clean m-ZrO2(-111), surface Zr atom (bonded to 6 O; 1.4 Å below the surface's top heavy atom; one of 9 alike)
functional: r2SCAN ΔSCF on r2SCAN+rVV10 geometries
remark: its lab check passed, but had no case like this; its calibration, in a metal, may not carry over; less sure for a transition metal in a compound
Zr 3d5/2 binding energy (referenced to the vacuum level, calibrated to one measured line): 186.75 eV